Relaxed structures from a DFT study of B on Al's site at the As core of the 90° Shockley partial in AlAs (F-43m)

They can include metastable forms and reference structures, such as a clean host or a free molecule. Learned potentials proposed many of the starting structures, and made any amorphous part.

The defect in the dipole's cell (Al287As288B, charge -3, net moment 1 μB), relaxed in r2SCAN:
576
Lattice="19.6482 -19.728 0.0167 22.0094 19.728 -0.0284 0 0 16.0645" pbc="T T T"
As 20.446 -16.856 0.046
Al 22.739 -16.027 0.035
As 15.69 -13.555 0.036
As 22.637 -13.565 0.018
Al 18.011 -12.733 0.029
As 11.003 -10.259 0.034
As 17.986 -10.265 0.016
Al 13.334 -9.421 0.013
Al 20.309 -9.444 0.007
Al 8.611 -6.131 0.028
Al 15.721 -6.14 0.003
As 8.518 -3.673 0.032
Al 3.811 -2.873 0.036
Al 31.628 -2.89 0.002
As 38.165 -0.409 0.048
As 21.218 2.874 -0.01
Al 37.794 3.699 0.032
Al 16.698 3.772 -0.006
As 30.701 6.109 0.026
As 16.757 6.216 -0.002
As 23.653 6.155 -0.004
Al 25.997 6.943 0
Al 19.056 7.018 -0.004
Al 33.023 6.975 0.023
As 26.012 9.419 0.004
As 19.062 9.471 0.004
Al 14.449 10.26 0.009
Al 21.368 10.285 0.001
Al 28.336 10.259 0.014
As 14.406 12.704 0.039
As 21.317 12.743 0.009
As 28.301 12.731 0.005
Al 16.682 13.568 0.019
Al 23.628 13.557 0.005
As 23.511 16.016 0.01
Al 18.833 16.865 0.025
As 36.208 -3.708 0.063
As 3.462 -0.423 0.104
As 31.399 -0.448 0.054
Al 1.129 0.414 0.066
Al 7.937 0.4 0.051
Al 35.772 0.367 0.146
As 35.477 2.848 0.051
Al 30.727 3.615 0.051
Al 13.979 0.626 0.25
Al 11.657 0.612 1.364
Al 24.429 0.36 1.842
As 30.608 -7.027 1.948
As 12.26 -3.575 1.867
Al 28.454 -2.928 1.89
As 10.979 2.939 1.924
Al 27.147 3.561 1.945
As 19.181 -13.559 2.035
As 26.074 -13.523 1.993
Al 14.492 -12.756 2.045
Al 21.488 -12.739 2.025
As 14.487 -10.269 2.028
As 21.451 -10.28 2.015
As 28.339 -10.268 1.983
Al 23.756 -9.45 2.008
Al 30.643 -9.467 1.976
Al 9.834 -9.408 2.045
Al 16.821 -9.441 2.025
As 16.863 -6.97 2.022
As 23.778 -6.999 1.999
As 9.843 -6.911 2.034
Al 19.204 -6.152 2.007
Al 26.085 -6.184 1.987
Al 32.88 -6.167 2.034
Al 12.193 -6.061 1.962
As 19.355 -3.691 2.003
As 26.159 -3.739 1.964
As 32.768 -3.713 2.04
Al 21.711 -2.859 1.962
Al 14.705 -2.81 1.987
As 22.037 -0.413 1.975
Al 17.546 0.418 2.026
Al 39.317 0.419 2.032
As 24.743 2.831 1.967
As 4.238 2.867 2.022
As 17.778 2.881 2.001
Al 20.088 3.709 1.998
Al 6.499 3.757 1.974
Al 13.244 3.808 1.969
As 27.18 6.068 1.982
As 34.174 6.092 2.03
As 13.302 6.243 1.998
As 20.185 6.173 2.004
Al 29.513 6.927 2.033
Al 8.723 7.021 1.953
Al 15.607 7.014 2.004
Al 22.503 6.991 2.002
As 29.525 9.426 2.02
As 15.605 9.458 2.012
As 22.525 9.456 2.01
Al 17.899 10.286 2.01
Al 24.849 10.269 2.009
As 17.845 12.738 2.017
As 24.811 12.738 2.015
Al 20.14 13.563 2.014
Al 27.131 13.581 2.017
As 20.017 16.016 2.019
Al 22.307 16.845 2.014
As 21.999 19.302 2.02
As 16.986 -16.845 2.06
Al 19.29 -16.021 2.051
As 5.031 -3.681 2.05
Al 7.357 -2.798 2.077
Al 35.037 -2.796 2.05
As 28.867 -0.526 2.077
As 15.27 -0.413 2.063
As 34.529 -0.412 2.106
Al 4.658 0.42 2.085
As 31.837 2.751 2.114
Al 34.232 3.581 2.068
As 7.037 -0.347 2.196
Al 31.345 0.293 2.338
As 11.796 -0.385 3.68
As 29.46 -3.92 3.919
Al 11.204 -2.759 3.937
Al 27.677 0.375 3.929
Al 22.747 -16.03 4.049
As 15.696 -13.557 4.049
As 22.635 -13.572 4.033
Al 18.014 -12.736 4.042
Al 24.932 -12.745 4.018
As 10.997 -10.277 4.048
As 17.986 -10.272 4.03
As 24.885 -10.296 4.012
Al 20.305 -9.452 4.022
Al 27.187 -9.492 3.997
Al 13.32 -9.402 4.027
As 27.177 -7.06 3.993
As 20.341 -6.992 4.015
As 13.34 -6.908 4.002
Al 29.49 -6.322 3.99
Al 22.657 -6.159 4.004
Al 15.701 -6.118 4.028
Al 8.684 -6.016 4.047
As 15.81 -3.65 4.033
As 22.782 -3.704 3.995
As 36.212 -3.716 4.028
Al 3.784 -2.881 4.048
Al 25.105 -2.882 3.977
Al 18.2 -2.848 4.008
As 3.448 -0.426 4.042
As 25.365 -0.429 3.967
As 38.226 -0.413 4.043
Al 1.12 0.413 4.041
Al 14.093 0.401 4.037
Al 20.925 0.418 4.001
Al 35.863 0.381 3.959
As 28.243 2.801 4.026
As 14.332 2.876 3.964
As 21.232 2.874 3.997
As 7.576 3.014 4.007
Al 16.632 3.702 4
Al 23.58 3.684 3.969
Al 37.806 3.703 4.037
Al 9.876 3.791 3.954
As 9.866 6.236 3.955
As 16.725 6.164 4.009
As 23.668 6.156 3.998
Al 12.158 7.046 3.993
Al 19.03 6.99 4.01
Al 26.011 6.952 3.985
Al 33.004 6.951 4.034
As 19.045 9.45 4.016
As 26.036 9.438 4.006
As 12.139 9.484 3.985
Al 14.445 10.275 4.006
Al 21.354 10.273 4.016
Al 28.363 10.299 4.02
As 14.401 12.717 4.007
As 21.303 12.732 4.022
As 28.362 12.793 4.018
Al 23.614 13.549 4.02
Al 16.684 13.566 4.02
As 23.489 16.008 4.023
Al 18.84 16.858 4.021
As 20.449 -16.857 4.058
As 8.716 -3.497 4.054
Al 31.684 -3.042 4.143
As 18.576 -0.404 4.071
As 35.498 2.852 4.059
Al 30.666 3.576 4.1
As 30.667 6.079 4.065
Al 8.055 0.613 4.287
As 31.266 -0.637 4.672
Al 10.376 0.608 5.393
As 28.937 -0.631 5.759
As 10.992 2.943 5.941
As 26.069 -13.529 6.041
Al 21.485 -12.745 6.043
As 14.495 -10.252 6.034
As 21.446 -10.285 6.033
As 28.338 -10.28 6.006
Al 23.752 -9.458 6.017
Al 30.645 -9.489 6.024
Al 16.827 -9.439 6.037
As 30.63 -7.061 6.022
As 16.866 -6.975 6.026
As 23.771 -7.005 6.013
Al 19.201 -6.158 6.022
Al 26.083 -6.212 6.003
Al 12.191 -6.062 6.031
As 26.158 -3.764 5.99
As 5.005 -3.711 6.044
As 19.335 -3.7 6.014
As 12.254 -3.571 6.03
Al 28.476 -3.042 5.956
Al 21.675 -2.866 6.005
Al 7.319 -2.815 6.044
As 22.009 -0.418 6.017
As 34.875 -0.433 6.028
Al 24.327 0.429 5.982
Al 39.341 0.421 6.048
As 4.225 2.869 6.046
As 17.756 2.876 6.012
As 24.692 2.878 6.006
Al 13.275 3.748 5.978
Al 20.08 3.697 6.002
Al 27.058 3.682 5.996
Al 6.496 3.75 6.041
As 13.291 6.204 5.991
As 20.181 6.163 6.014
As 27.148 6.15 6.021
As 34.208 6.155 6.046
Al 8.721 7.008 5.976
Al 15.593 7.007 6.011
Al 22.502 6.979 6.007
Al 29.496 6.957 6.049
As 22.521 9.444 6.02
As 29.518 9.446 6.035
As 15.591 9.458 6.016
Al 17.893 10.278 6.021
Al 24.846 10.251 6.018
As 17.84 12.73 6.025
As 24.8 12.719 6.023
Al 20.136 13.562 6.03
Al 27.118 13.559 6.02
As 20.01 16.018 6.033
Al 22.306 16.848 6.034
As 22.041 19.311 6.041
As 16.976 -16.849 6.079
Al 19.285 -16.028 6.068
As 19.176 -13.564 6.053
Al 14.518 -12.728 6.054
Al 9.834 -9.412 6.054
As 9.843 -6.915 6.051
Al 32.929 -6.269 6.063
As 32.877 -3.846 6.1
Al 35.097 -2.894 6.056
Al 14.672 -2.789 6.063
As 6.756 -0.414 6.115
Al 4.481 0.406 6.087
Al 17.38 0.426 6.064
As 31.969 2.825 6.127
Al 34.306 3.678 6.072
As 14.993 -0.341 6.184
Al 32.588 0.426 6.395
As 10.226 -0.405 7.69
Al 27.924 0.386 7.84
Al 10.839 -2.786 7.945
As 25.524 -0.421 7.924
Al 24.925 -12.707 8.035
As 17.98 -10.27 8.05
As 24.891 -10.262 8.028
Al 27.201 -9.468 8.014
Al 13.326 -9.432 8.046
Al 20.302 -9.45 8.041
As 13.368 -6.954 8.019
As 20.337 -6.986 8.035
As 27.207 -7.026 8.014
Al 22.659 -6.16 8.023
Al 29.513 -6.239 8.03
Al 15.718 -6.145 8.038
As 29.539 -3.802 8.039
As 15.856 -3.687 8.032
As 22.789 -3.698 8.017
Al 18.221 -2.865 8.034
Al 25.116 -2.866 7.99
As 18.572 -0.42 8.023
Al 20.891 0.426 8.008
As 28.258 2.831 7.982
As 7.638 2.876 8.022
As 21.205 2.879 8.022
As 14.414 3.026 8.01
Al 23.545 3.704 8.015
Al 9.891 3.77 7.955
Al 16.699 3.776 8.022
As 9.86 6.213 7.979
As 16.755 6.221 8.022
As 23.645 6.166 8.028
Al 12.162 7.005 8.006
Al 19.057 7.018 8.025
Al 25.985 6.959 8.039
As 12.146 9.444 8.014
As 26.007 9.431 8.039
As 19.058 9.472 8.03
Al 14.451 10.244 8.038
Al 21.367 10.281 8.031
Al 28.333 10.265 8.044
As 21.312 12.74 8.036
As 28.299 12.735 8.037
Al 16.692 13.538 8.041
Al 23.625 13.552 8.035
As 23.506 16.012 8.038
As 20.447 -16.859 8.077
Al 22.74 -16.03 8.068
As 15.686 -13.562 8.068
As 22.638 -13.567 8.051
Al 18.008 -12.738 8.062
As 10.994 -10.276 8.068
Al 8.61 -6.13 8.061
As 8.518 -3.672 8.064
As 36.223 -3.747 8.072
Al 31.832 -3.015 8.143
Al 3.807 -2.876 8.066
As 3.461 -0.425 8.137
As 38.252 -0.424 8.063
Al 1.129 0.411 8.099
Al 7.934 0.399 8.084
Al 35.9 0.352 8.098
As 35.485 2.822 8.082
Al 30.664 3.598 8.09
Al 37.798 3.694 8.064
As 30.664 6.096 8.059
Al 33.001 6.953 8.054
As 14.412 12.681 8.068
Al 18.846 16.844 8.051
Al 13.981 0.627 8.28
As 32.241 -0.653 8.52
Al 11.658 0.611 9.395
As 12.26 -3.576 9.899
As 28.735 -0.505 9.908
As 26.072 -13.528 10.027
As 21.451 -10.28 10.047
As 28.338 -10.278 10.019
Al 23.757 -9.451 10.039
Al 30.644 -9.49 10.038
As 30.621 -7.054 10.048
As 23.779 -6.997 10.031
Al 19.199 -6.155 10.048
Al 26.089 -6.191 10.018
Al 12.192 -6.062 9.994
As 26.172 -3.738 10.002
Al 21.7 -2.861 10.04
Al 14.705 -2.81 10.021
As 34.726 -0.504 10.047
As 22.009 -0.409 10.01
Al 24.364 0.417 9.952
As 10.98 2.938 9.956
As 17.777 2.884 10.034
As 24.706 2.866 10.015
Al 27.093 3.619 10.033
Al 20.087 3.713 10.04
Al 6.497 3.753 10.008
Al 13.245 3.805 9.999
As 27.16 6.106 10.043
As 13.303 6.24 10.027
As 20.182 6.176 10.039
Al 8.721 7.013 9.987
Al 15.609 7.009 10.036
Al 22.502 6.991 10.044
As 15.606 9.451 10.047
As 22.522 9.456 10.046
Al 17.901 10.278 10.044
Al 20.143 13.556 10.049
Al 22.31 16.841 10.048
As 16.99 -16.85 10.091
Al 19.294 -16.023 10.084
As 19.181 -13.561 10.067
Al 14.48 -12.774 10.076
Al 21.489 -12.74 10.057
As 14.479 -10.283 10.061
Al 9.832 -9.409 10.076
Al 16.815 -9.448 10.06
As 16.859 -6.975 10.058
As 9.842 -6.911 10.066
Al 32.919 -6.269 10.112
As 5.027 -3.681 10.082
As 19.348 -3.692 10.053
Al 28.478 -2.96 10.072
Al 35.101 -2.907 10.099
Al 7.354 -2.799 10.108
As 15.271 -0.413 10.095
Al 4.652 0.417 10.121
Al 17.547 0.42 10.064
Al 39.33 0.417 10.079
As 31.771 2.73 10.134
As 4.236 2.865 10.056
Al 34.21 3.54 10.084
As 34.156 6.06 10.058
Al 29.499 6.943 10.069
As 29.519 9.436 10.052
Al 24.846 10.269 10.051
As 17.848 12.729 10.053
As 24.807 12.738 10.051
Al 27.128 13.581 10.051
As 20.019 16.01 10.055
As 22.007 19.299 10.062
As 32.848 -3.849 10.19
As 7.033 -0.348 10.229
Al 31.003 0.338 10.31
As 11.797 -0.386 11.711
Al 27.657 0.315 11.908
As 24.884 -10.294 12.044
Al 27.186 -9.499 12.031
As 27.171 -7.067 12.025
As 20.35 -6.988 12.049
As 13.339 -6.91 12.034
Al 22.669 -6.153 12.042
Al 25.164 -2.877 12.039
Al 11.202 -2.759 11.968
As 25.339 -0.422 12.01
Al 35.852 0.386 12.04
As 14.333 2.874 11.995
As 21.228 2.878 12.042
As 7.575 3.01 12.04
Al 16.633 3.701 12.035
Al 9.875 3.785 11.987
As 9.866 6.229 11.989
As 16.725 6.163 12.044
As 23.665 6.155 12.046
Al 12.162 7.026 12.03
Al 19.03 6.99 12.048
As 12.15 9.459 12.032
As 20.449 -16.857 12.093
Al 22.746 -16.03 12.083
As 15.695 -13.562 12.079
As 22.635 -13.571 12.065
Al 18.014 -12.737 12.073
Al 24.931 -12.745 12.051
As 10.996 -10.281 12.077
As 17.989 -10.272 12.063
Al 13.319 -9.405 12.059
Al 20.309 -9.448 12.056
Al 29.467 -6.302 12.062
Al 15.699 -6.119 12.063
Al 8.683 -6.016 12.078
As 22.827 -3.7 12.052
As 36.245 -3.739 12.103
As 15.806 -3.65 12.069
As 8.714 -3.497 12.085
Al 3.783 -2.881 12.083
Al 18.194 -2.845 12.053
As 3.443 -0.427 12.082
As 18.579 -0.401 12.108
As 38.218 -0.417 12.083
Al 1.114 0.412 12.087
Al 14.094 0.4 12.07
Al 20.93 0.422 12.062
As 28.246 2.746 12.06
As 35.493 2.847 12.079
Al 30.649 3.601 12.125
Al 23.576 3.682 12.05
Al 37.808 3.697 12.063
As 30.656 6.094 12.091
Al 33.001 6.946 12.063
Al 26.008 6.952 12.059
As 26.033 9.438 12.053
As 19.045 9.451 12.054
Al 14.458 10.243 12.061
Al 21.353 10.273 12.054
Al 28.36 10.3 12.058
As 14.427 12.676 12.092
As 21.302 12.733 12.061
As 28.36 12.793 12.052
Al 16.7 13.543 12.071
Al 23.613 13.55 12.057
As 23.487 16.01 12.061
Al 18.86 16.855 12.069
As 29.383 -3.875 12.198
Al 31.673 -3.069 12.197
Al 8.055 0.61 12.319
As 31.121 -0.687 12.575
Al 10.376 0.605 13.424
As 28.816 -0.947 13.671
B 28.471 -3.072 13.928
As 28.338 -10.282 14.039
Al 23.772 -9.426 14.048
As 23.817 -6.963 14.042
Al 26.138 -6.133 14.028
As 19.347 -3.697 14.047
As 26.415 -3.661 14.004
Al 21.691 -2.862 14.05
As 10.991 2.939 13.974
As 17.755 2.876 14.048
Al 13.277 3.739 14.012
Al 20.079 3.696 14.047
As 13.296 6.192 14.028
Al 8.721 7.006 14.008
As 16.974 -16.845 14.112
Al 19.285 -16.024 14.101
As 19.18 -13.557 14.085
As 26.069 -13.529 14.073
Al 14.526 -12.72 14.085
Al 21.491 -12.733 14.074
As 21.463 -10.267 14.064
As 14.501 -10.245 14.064
Al 30.647 -9.498 14.057
Al 9.835 -9.413 14.084
Al 16.832 -9.434 14.068
As 30.63 -7.072 14.057
As 16.872 -6.971 14.057
As 9.842 -6.915 14.082
Al 19.208 -6.153 14.056
Al 32.917 -6.246 14.108
Al 12.19 -6.061 14.062
As 5.006 -3.711 14.078
As 12.25 -3.571 14.062
Al 35.087 -2.892 14.101
Al 7.319 -2.815 14.077
Al 14.667 -2.787 14.096
As 6.757 -0.414 14.149
As 22.04 -0.419 14.056
As 34.822 -0.434 14.086
Al 4.483 0.407 14.121
Al 17.382 0.427 14.102
Al 24.397 0.373 14.128
Al 39.306 0.42 14.108
As 24.72 2.843 14.057
As 4.226 2.87 14.079
As 31.99 2.858 14.101
Al 27.106 3.598 14.067
Al 34.316 3.696 14.092
Al 6.496 3.751 14.073
As 27.167 6.093 14.068
As 20.179 6.163 14.051
As 34.218 6.169 14.074
Al 29.5 6.95 14.092
Al 15.597 6.997 14.053
Al 22.501 6.979 14.051
As 15.602 9.444 14.069
As 22.521 9.444 14.057
As 29.519 9.441 14.069
Al 17.897 10.279 14.065
Al 24.845 10.255 14.059
As 17.847 12.732 14.082
As 24.801 12.722 14.059
Al 20.14 13.567 14.071
Al 27.119 13.559 14.055
As 20.017 16.024 14.084
Al 22.31 16.853 14.075
As 22.018 19.314 14.085
As 32.862 -3.814 14.165
As 14.993 -0.34 14.217
Al 32.53 0.435 14.227
As 10.227 -0.406 15.722
As 29.362 -3.742 15.781
Al 28.904 0.244 15.871
Al 27.195 -9.469 16.042
As 27.185 -7.031 16.041
As 13.371 -6.946 16.049
Al 29.46 -6.189 16.003
Al 22.675 -6.149 16.049
As 22.855 -3.7 16.021
Al 10.838 -2.787 15.978
Al 25.189 -2.796 15.988
As 25.721 -0.427 15.987
Al 20.909 0.417 16.042
As 28.407 2.72 15.992
As 14.413 3.024 16.047
Al 9.892 3.771 15.987
As 9.861 6.214 16.012
Al 12.165 7 16.037
As 12.154 9.437 16.04
Al 24.923 -12.705 16.066
As 24.888 -10.261 16.059
As 20.351 -6.982 16.064
As 15.856 -3.683 16.061
Al 18.22 -2.862 16.06
As 18.581 -0.419 16.055
As 7.638 2.877 16.054
Al 23.568 3.688 16.051
